## Cl at the Σ9 (221)[1-10] symmetric tilt grain boundary in fcc Cu, areal solute density 1.3 atoms/nm²
DFT-PBEsol results
remark: the same calculation in r2SCAN missed its lab check
lowest segregation energy E_seg,min with respect to the most stable solute site in bulk Cu (negative if bound): -0.70 eV